| compound | space group | system | functional | d_min(Ge–Ge) [Å] |
|---|---|---|---|---|
| Al12GeP7As2Sb2 | P1 | intermediate pair | r2SCAN | 5.581 |
| Bi6O3GeS5 | Cm | far pair | r2SCAN+rVV10 | 6.775 |
| Al9In2GeAs2Sb10 | Pm | close dopant pair | r2SCAN | 4.378 |
| K6Pt3Ge2C16N18 | C2/m | middle pair | HSE06 | 2.420 |
| Al5In6GeP10Sb2 | Cm | far configuration | r2SCAN | 7.539 |
| Ag8La2Ca2Si7Ge | Imma | far configuration | r2SCAN | 4.875 |
| Al5GaGeBN8 | P1 | close dopant pair | r2SCAN | 2.726 |
| Mg4B15Ge | Cm | intermediate pair | r2SCAN | 2.543 |